Calculated properties

H interstitial near the interface of SiO2 on both c-plane faces of 4H-SiC (model no. 3), 1.4 Å past interface 1 into amorphous SiO2 on the 4H-SiC(0001) Si face, bonds to 1 C when charged +1, to 1 C when charged -1 by r2SCAN (remark: one site in one model; its rebonding leaves an atom further out short of a bond; the same calculation in HSE06 missed its lab check) → transition level above valence band of 4H-SiC (+1/0) 1.28 eV, transition level above valence band of 4H-SiC (0/-1) 2.29 eV